According to r2SCAN+rVV10 shifted to the HSE06 gap, Bi2Cl9Rb3 in P321, #150 has a direct absorption onset at α = 1 μm⁻¹ of 3.97 eV, a calculated E_onset − Eg of 0.03 eV, a direct absorption onset at α = 10 μm⁻¹ of 4.24 eV, a direct-transition absorption coefficient α(589 nm) of 0.00 per μm and a theoretical maximum power conversion efficiency of a 0.5 μm thick solar cell from direct absorption of 0.0 %.